Simulation summary

compound; symmetry; case; method; remark; average distance between the defect N atom and 3 neighboring Si atoms [Å]; total spin magnetic moment [Bohr magnetons]
diamond cubic silicon; Fd3̄m, no. 227; N on a lattice site paired with Sn on a lattice site (N_{Si}–Sn_{Si}), charge +1, C3v symmetry; DFT-r2SCAN; may depend on the cell's size and k-points; 1.958; 0